First-principles data

Within ωB97M-V/SMD//B3LYP-D4 with no outer waters, the aqueous conversion of [MoCl(OH)3(H2O)2] (distorted octahedral, triplet) to [MoOCl(OH)(H2O)3] (octahedral, singlet) (balanced by liquid water) (remark: not checked against measurements) is found to have a change in standard Gibbs free energy at 25 °C of 17.9 kJ mol⁻¹.

Within harmonic transition-state theory on rev-vdW-DF2, the reaction Rh(cod)* + O* → Rh* + cyclo[CH(O)CH2CH2CHCHCH2CH2CH]* on Rh(111) (cod: 1,5-cyclooctadiene) (remark: this method missed its lab check on barriers; a much lower path may exist; only an estimate, as no saddle converged) is found to have a common logarithm of the rate constant of the forward reaction in s⁻¹ per site, at 200 °C and unit coverages of -14.4, a common logarithm of the rate constant of the forward reaction in s⁻¹ per site, at 300 °C and unit coverages of -9.9, a common logarithm of the rate constant of the forward reaction in s⁻¹ per site, at 400 °C and unit coverages of -6.7 and a log₁₀(k_−1/s⁻¹), reverse step, per site with θ = 1 for each reacting adsorbate, T = 300 °C of 4.4.

Within r²SCAN, an In atom (bonded to 5 O; 3.70 Å from the defect) at interstitial H (charge -1; as a hydroxyl; nearest metals Ga at 2.4 Å, In at 2.5 Å, Zn at 2.6 Å, In at 2.6 Å and Ga at 3.5 Å) in amorphous InGaZnO4 (cooled at 3 K/ps) (remark: such values missed their lab check, which had only other elements; a learned potential made the glass; metals trap two of the electrons, and in HSE06 such forms are almost never as stable as charge +1; includes a lasting rearrangement of the glass) is found to have a ¹¹⁵In quadrupolar coupling constant C_Q of -216 MHz and an electric field gradient asymmetry parameter of 0.57.

Within CCSD(T)//ωB97X-D3(BJ), the reaction SF<sub>5</sub>(g) + e⁻ → SF<sub>4</sub>⁺(g) + F(g) + 2e⁻ (remark: not checked against measurements) is found to have a thermochemical threshold E<sub>th</sub>(0 K) of 13.39 eV.

An In atom (bonded to 5 O and 1 H; to 6 O without the defect; 2.26 Å from the defect) at an O vacancy holding one H (charge +1; as H on metal; the missing O was bonded to 3 In and 1 Zn; nearest metals In at 2.1 Å, In at 2.3 Å, Zn at 2.3 Å, In at 2.4 Å and Zn at 3.2 Å) in a-In–Ga–Zn–O with cation ratio In:Ga:Zn = 4:2:3 was studied in LAK on r2SCAN geometries (remark: such values missed their lab check, which had only other elements; a learned potential made the glass), where its ¹¹⁵In quadrupolar coupling constant C_Q equals 289 MHz.

Within r2SCAN+rVV10, a free-standing (111) slab of monoclinic (P21/c) ZrO<sub>2</sub> with 5 cation layers (biaxial strain ε = +1.5%, bare surfaces) (remark: the same calculation in HSE06 missed its lab check; the k-mesh can miss a band edge) is found to have an average bulk-referenced IP of the two surfaces of 7.08 eV.

Within r²SCAN, Y-Nb co-doped m-ZrO<sub>2</sub> (P21/c), 6.25 cat% Y and 6.25 cat% Nb (on a (001) polar-phase template at +2% epitaxial strain, in its own energetically favored orientation, one Zr<sub>28</sub>Y<sub>2</sub>Nb<sub>2</sub>O<sub>64</sub> quasirandom configuration) (remark: not checked against measurements) is found to have an average clamped static dielectric constant of 20.9, a static relative permittivity perpendicular to the film, strain fixed, long and twofold axes in-plane of 23.8, a ⟨ε<sub>∞</sub>⟩ of 4.87, a smallest principal static relative permittivity, strain-clamped of 17.2, an intermediate principal clamped static permittivity ε^S of 21.5 and a largest eigenvalue of the static dielectric tensor at fixed strain of 24.0.

Within harmonic transition-state theory on optB88-vdW//rev-vdW-DF2, the reaction Ni(tmeda)Cl2* → Ni(CH3N(CH2)CH2CH2N(CH3)CH3)Cl2* + H* on Al/Ni-terminated NiAl(110) precovered with 6.1 Cl per nm² (1.64 nm² cell, tmeda: tetramethylethylenediamine) (remark: the same calculation in rev-vdW-DF2 missed its lab check on clean surfaces' barriers; the search may have missed a lower arrangement of the layer; the barrier may be too low, as DFT didn't follow the whole path; any barrier to entering the layer is left out; may be too fast, as any rise to the separated fragments isn't counted) is found to have a log10 of the unblocked reaction probability per gas-surface encounter at 300 °C (no blocking by the layer) of 0.0.

Within PBEsol ΔSCF on r2SCAN geometries, the gallium–arsenic complex (Ga<sub>Si</sub>–As<sub>Si</sub>) in alpha-quartz SiO<sub>2</sub> (space group P3<sub>2</sub>21) (charge 0, atom: As with 4 O at 1.65 to 1.70 Å, part of the defect) (remark: such values missed their lab check) is found to have an As 3d core-level binding energy shift relative to substitutional As on the Si site in charge state +1 of -1.31 eV.

Within ωB97M-V//ωB97X-D3(BJ), the gas-phase dissociation BH2(NMe3)⁺ → BH(NMe3)⁺ + H (remark: not checked against measurements) is found to have a reaction energy for dissociation at 0 K of 4.72 eV.

Within r2SCAN+rVV10, a short-circuited Pd(001)/BaTiO<sub>3</sub>(001)/Pd(001) capacitor with a tetragonal P4mm film (16 cation planes thick, ending in TiO2 below and BaO above, fcc Pd strained to fit the film, abrupt single-domain model) (remark: not checked against measurements) is found to have a minor principal strain imposed on the electrode to fit the film (positive in tension) of 1.7 % and a maximum in-plane principal strain applied to the electrode to match the film (positive for tension) of 1.7 %.

Tin replacing magnesium (Sn<sub>Mg</sub>) in B1 MgO (lowest formation energy configuration for each q) was studied in DD-r2SCAN (remark: not checked against measurements), where its elastic dipole P at charge 0, with P<sub>ij</sub> = P δ<sub>ij</sub> (positive for expansion of the host) equals 19.4 eV.

Within r²SCAN, an In atom (bonded to 6 O; 3.29 Å from the defect) at an O vacancy holding one H (charge +1; as H on metal; the missing O was bonded to 1 In and 3 Zn; nearest metals Zn at 1.7 Å, In at 2.2 Å, Zn at 2.4 Å, Zn at 2.5 Å and In at 3.3 Å) in amorphous In-Zn oxide (In:Zn = 1:1) (remark: such values missed their lab check, which had only other elements; a learned potential made the glass) is found to have a ¹¹⁵In quadrupolar coupling constant C_Q of 210 MHz and an electric field gradient asymmetry parameter of 0.89.

oxygen vacancy near the Al<sub>2</sub>O<sub>3</sub>/Si(001) interface (in amorphous Al<sub>2</sub>O<sub>3</sub>, 2.8 Å from interface 1 (Al<sub>2</sub>O<sub>3</sub> on the top Si(001) surface), site bonded to 3 Al) was studied in HSE06 (remark: one site in one model), where its spin-only total magnetic moment of the supercell, charge state +2 equals 0.00 μ_B and its d(Al–Al), shortest across the vacancy in the +2 charge state equals 3.25 Å.

Within ωB97M-V//ωB97X-D3(BJ), gaseous Sn(NH2)4 (name: tetraamidotin) is found to have a N 2p AO contribution to the excess-electron MO (optimized anion) of 34 %, a Sn 5p AO contribution to the excess-electron MO (optimized anion) of 27 %, a Sn 5s AO contribution to the excess-electron MO (optimized anion) of 22 %, a H 1s AO contribution to the excess-electron MO (optimized anion) of 5 %, a fraction of the excess-electron orbital not spanned by the occupied free-atom shells at the anion equilibrium geometry of 8 % and a root-mean-square orbital radius r<sub>rms</sub> of the excess electron (relaxed anion) of 2.3 Å.

Within r2SCAN+rVV10 with PBEsol's Born charges and ε∞, Ba-substituted perovskite SrTiO<sub>3</sub> (3 Ba on Sr sites per 4 formula units) (lowest arrangement found, (001) film clamped to the lattice of SrMoO3, space group Pm, pseudocubic axes a ≤ b, single domain at 0 K and fixed strain) (remark: this method missed its lab check; for one orientation of the dopants; the cell is polar, so this may be a frozen ferroelectric's response; r2SCAN+rVV10 missed a lab check of how strain shifts anatase's soft mode; omits the quantum motion that keeps real SrTiO3 non-polar) is found to have an induced out-of-plane polarisation at a field of 1 MV/cm, in the softer sense of 4.99 μC/cm² and an energy-storage density W at 1 MV/cm normal to the film in the softer sense of 2.70 J/cm³.

gaseous GaBr3 (name: gallium tribromide) was studied in CCSD(T)//ωB97X-D3(BJ), where its vertical IP equals 10.92 eV.

Within ωB97M-V//ωB97X-D3(BJ), the dissociation of gaseous C<sub>2</sub>F⁺ into C2 and F⁺ (parent molecule: fluoroethynyl radical) (remark: not checked against measurements; unsure, as CCSD(T) disagrees) is found to have a reaction energy for dissociation at 0 K of 11.44 eV.

aluminum-doped wurtzite Ga<sub>0.75</sub>Sc<sub>0.25</sub>N (33.3% of cation sites) (cell and ions relaxed to zero stress, single Ga<sub>20</sub>Al<sub>16</sub>Sc<sub>12</sub>N<sub>48</sub> SQS cell) was studied in r2SCAN+rVV10, where its effective coordination number of gallium equals 4.0, its mean bond length at Ga sites equals 1.955 Å, its effective coordination number of aluminum equals 4.0, its mean bond length at Al sites equals 1.903 Å, its effective coordination number of scandium equals 4.0 and its mean bond length at Sc sites equals 2.074 Å.

adsorbed cyclo-CH<sub>2</sub>CH<sub>2</sub>CH<sub>2</sub>CH<sub>2</sub>CH<sub>2</sub>CH<sub>2</sub>CHCH on the (0001) surface of ruthenium was studied in optB88-vdW//rev-vdW-DF2 (remark: the same calculation in rev-vdW-DF2 missed its lab check), where its adsorption energy ΔE<sub>ads</sub> (exothermic negative) equals -1.77 eV and its formation energy w.r.t. CH<sub>4</sub>(g) + H<sub>2</sub>(g) equals 5.05 eV.

an α-PbO<sub>2</sub>-type (TiO<sub>2</sub>)_8 cell with 2 × Ga_Ti and 1 × V_O (most stable arrangement identified, cell fully relaxed at 0 GPa) was studied in r2SCAN+rVV10 (remark: this method missed its lab check; these methods wrongly put other TiO2 phases below rutile; the α-PbO2-type cell's phonons weren't tested), where its ΔE<sub>tot</sub> w.r.t. the rutile-type phase equals 8.5 meV per formula unit.

the ligand exchange [Au(H<sub>2</sub>O)<sub>2</sub>]⁺ + C<sub>2</sub>H<sub>3</sub>N<sub>3</sub> → [Au(C<sub>2</sub>H<sub>3</sub>N<sub>3</sub>)(H<sub>2</sub>O)]⁺ + H<sub>2</sub>O in water (ligand, in any protonation state: 1,2,4-triazole) was studied in r2SCAN-D4/SMD//B3LYP-D4 with no outer waters (remark: the same calculation in ωB97M-V/SMD missed its lab check; the method's mean absolute error on like measurements is 8.8 log units), where its log₁₀ K<sub>bind</sub> (25 °C) equals 11.6.

Sodium replacing molybdenum (Na<sub>Mo</sub>) in 2H-MoS<sub>2</sub> (space group P6<sub>3</sub>/mmc) (each chemical potential set to the energy per atom of the pure element) was studied in rev-vdW-DF2 with HSE06 band edges (remark: not checked against measurements), where its E<sub>form</sub> (E<sub>F</sub> at midgap) equals 5.06 eV and its most stable charge state with the Fermi level at midgap equals -1 e.

Within r2SCAN+rVV10, Hf<sub>0.25</sub>Zr<sub>0.75</sub>O<sub>2</sub>:Ce (Pca2₁, Ce on 6.25% of cation sites) (unstressed, a single quasi-random Zr<sub>23</sub>Hf<sub>7</sub>Ce<sub>2</sub>O<sub>64</sub> supercell, uniform P reversal in which polar and spacer layers trade places) (remark: not checked against measurements) is found to have an E<sub>reversed</sub> − E<sub>initial</sub> (dopants fixed in place) of -1.2 meV per formula unit and a spontaneous polarisation along c, taken as half the switched charge of 51.3 μC/cm².